{"formula": "monoclinic VNiGeSi", "sg": "No. 6", "xc": "DFT (PBE)", "ΔEf [eV per atom]": -0.18}
{"formula": "rhombohedral MgCdSn2O6", "sg": "No. 146", "xc": "r2SCAN meta-GGA", "hole effective mass mh* harmonically averaged over directions [m_0]": 2.288}
{"formula": "orthorhombic Fe2GaN3", "sg": "No. 44", "case": "+2.4% isotropic strain within the (100) plane", "xc": "DFT (PBE)", "near-Fermi-level density of states (DOS, window half-width ≈ 0.2 eV) [states/eV per atom]": 0.657, "E_strain [meV per atom]": 12.49, "mean in-plane stress (negative in compression) [GPa]": 7.942}
{"formula": "rhombohedral Be3CdS2Te2", "sg": "No. 160", "xc": "r2SCAN meta-GGA", "ΔEf [eV per atom]": -0.65}
{"formula": "tetragonal MgSn2ZnO4", "sg": "No. 99", "xc": "PBE+D3(BJ)", "volume [A^3/atom]": 16.9}
{"formula": "SiSe2", "sg": "P3221", "xc": "PBE+D3(BJ)", "calculated smallest direct gap [eV]": 1.642}
{"formula": "monoclinic BiSb3Te6", "sg": "No. 8", "case": "under biaxial strain of +2% in the (001) plane, other dimensions fixed", "xc": "PBE+D3(BJ)", "avg. NN distance rNN [angstrom]": 2.918, "shortest Sb–neighbor distance in the first coordination shell [angstrom]": 2.878, "maximum distance from Sb to its first-shell neighbors [angstrom]": 3.350}
{"formula": "RbAu3O2", "sg": "P-3m1", "xc": "HSE06@PBE", "calculated VBM–CBM gap [eV]": 2.73}
{"formula": "rhombohedral Fe2Co2Pd", "sg": "No. 160", "xc": "MACE-MPA-0 (machine-learned potential)", "incompressibility [GPa]": 170}
{"formula": "monoclinic Hg2SSe", "sg": "No. 8", "case": "+2.4% isotropic strain within the (010) plane", "xc": "DFT-LDA", "volume [A^3/atom]": 26.9}
{"formula": "hexagonal WReS4", "sg": "No. 187", "xc": "DFT (PBE)", "remark": "doubtful: it includes the strain energy of another functional's geometry", "ΔEf [eV per atom]": -0.60}
{"formula": "orthorhombic HfTi2VS8", "sg": "No. 47", "case": "+1% isotropic strain within the (100) plane", "xc": "DFT (PBE)", "maximum distance from Ti to its first-shell neighbors [angstrom]": 2.628, "strain component in the direction normal to (100) [%]": -1.074}